First-principles data

Calculations on the gas-phase dissociative ionization e⁻ + Ni(MeCp)F → Ni(MeCp)⁺ + F + 2 e⁻ with r²SCAN-D4//ωB97X-D3(BJ) (remark: not checked against measurements; a ground state's spin is unsure) yield a thermochemical threshold energy at 0 K of 11.97 eV.
Calculations on the gas-phase dissociative electron attachment e⁻ + GaH2(NEtMe) → GaH2 + NEtMe⁻ with CCSD(T)//ωB97X-D3(BJ) (remark: not checked against measurements) yield a thermochemical threshold energy at 0 K of 2.92 eV.